Simulation summary

Crystal; Space group; Theory; Remark; Difference in adsorption energy (Cl minus OH) at the r2SCAN level [eV]
Ti4N5; I4/m, #87; r²SCAN; -; -0.466
δ′-Ti2N; I41/amd, #141; r²SCAN; −0.46 eV on another face; -0.68